## CrGeTe3 (No. 148)
r2SCAN+D3(BJ) results
cell parameter a: 6.863 Å
c: 20.67 Å
ρ: 5.995 g/cc
mean NN distance: 2.583 Å
average layer spacing d_avg: 6.891 Å
measured: a = 6.809, c = 20.444 Å (trigonal, 270 K), density 6.091 g/cm³ (trigonal, 293 K, calculated from X-ray cell)

## VAsBr (P3m1), sheet, 2 layers
LDA results
remark: doubtful
E_vac − E_F: 4.09 eV

## fcc palladium
PBEsol results
remark: doubtful
electronic density of states near the Fermi level (within about 0.4 eV): 1.630 states/eV per atom

## Ge3Si3Ta10 (No. 42), neutral V_Ta center (next to 2 Ge, 3 Si and 6 Ta), 32-atom supercell
revTPSS results
electronic density of states near the Fermi level (within about 0.4 eV): 0.364 states/eV per atom